Relaxed structures from a DFT study of the gas-phase protolysis SiF4 + CH3CH2OH → SiF3OCH2CH3 + HF

They can include metastable forms and fragments. Learned potentials proposed many of the starting structures.

A free molecule (2 C, 3 F, 5 H, 1 O and 1 Si atoms, singlet), relaxed in ωB97X-D3(BJ):
12
pbc="F F F"
C 1.231 -0.462 0.962
H 1.444 -0.819 1.982
H 1.336 0.634 0.953
H 1.983 -0.887 0.28
C -0.165 -0.886 0.546
H -0.269 -1.981 0.575
H -0.928 -0.46 1.219
O -0.454 -0.496 -0.805
Si -0.918 0.954 -1.293
F 0.251 2.018 -1.266
F -1.44 0.85 -2.773
F -2.071 1.534 -0.38
